Nb<sub>4</sub>SiC<sub>3</sub> MAX phase, (10-10) surface plane | DFT (r2SCAN) | surface energy: 1.99 J/m²
Ag3PTe4 (space group Pmn21) | hybrid DFT (HSE06) | theoretical least direct gap: 0.63 eV
silver magnesium gallium telluride (AgMg<sub>2</sub>GaTe<sub>4</sub>) (space group No. 31) | DFT (r2SCAN) | shear modulus: 15 GPa | Young's modulus: 39 GPa
Cu3Au-type Ni<sub>3</sub>Sn, (211) surface plane, NSP calculation | DFT (r2SCAN) | work function: 4.53 eV
rubidium copper telluride (RbCuTe<sub>3</sub>) (space group No. 14) | r2SCAN+rVV10 | density: 5.20 g/cm³ | energy above competing phases: 97 meV/atom | cohesive energy: 2.88 eV/atom
calcium zinc sulfide (Ca<sub>2</sub>ZnS<sub>3</sub>) (space group No. 9), (010) surface plane | HSE06, as a correction to r2SCAN+rVV10 | ionisation energy by HSE06: 6.05 eV | electron affinity by HSE06: 2.49 eV
NaNd(SeO<sub>4</sub>)<sub>2</sub> (space group No. 2) | DFT (r2SCAN) | formation energy: -1.67 eV per atom
tetragonal magnesium difluoride | r2SCAN+rVV10 | density: 3.21 g/cm³ | cohesive energy: 5.07 eV/atom; vs measured: density 3.177 g/cm³ (sellaite, rutile type, 291 K, X-ray diffraction), cohesive energy 4.91 eV per atom (heats of formation)
barium copper phosphide (BaCu<sub>6</sub>P<sub>2</sub>) (space group No. 123) | DFT (r2SCAN) | density: 6.69 g/cm³ | energy above competing phases: 2 meV/atom | cohesive energy: 3.95 eV/atom | states at Fermi level: 0.29 per eV per atom
In<sub>8</sub>SnSi<sub>7</sub>O<sub>28</sub> (space group No. 8) | r2SCANh | magnetic moment: 0.00 μB per atom
CuAg (space group P4/nmm), interstitial S | DFT (r2SCAN) | binding energy of one added S atom: -0.96 eV | volume that one added S atom takes up: 24.3 Å³ | change of the cell's net moment with one S atom added: 0.00 μB
rubidium aluminate (RbAlO<sub>2</sub>) (space group No. 227) | r2SCAN+rVV10 | density: 3.75 g/cm³ | energy above competing phases: 27 meV/atom | cohesive energy: 5.38 eV/atom
hafnium pentatelluride (HfTe<sub>5</sub>) (space group No. 63) | r2SCAN+rVV10 | elongation of the equilibrium shape: 1.52 | flatness of the equilibrium shape: 2.6 | share of the equilibrium shape on its main form of face: 49 % | mean surface energy of the equilibrium shape: 0.27 J/m² | formation energy of a 5 nm particle: -0.411 eV per atom | sphericity of the equilibrium shape: 0.75
inverse perovskite Nd<sub>3</sub>InN, (100) surface plane, slab: large | RPBE | adsorption energy of N by RPBE: -1.98 eV
cubic lanthanum oxide fluoride (space group No. 216), (110) surface plane | DFT (r2SCAN) | surface energy: 0.78 J/m²
Ba6Y2Ga4O15 (space group P2/c) | an estimate of Ce³⁺'s light (r2SCAN+U ΔSCF and a learned potential's force constants) | estimated Stokes shift of Ce³⁺: 0.39 eV | estimated width of each of Ce³⁺'s two emission bands at 300 K: 256 meV